Simulation summary

c-BN, hydrogen interstitial, charge -1, C3v symmetry by RPBE at r²SCAN's lattice -> length of the defect's H-B bond 1.226 angstrom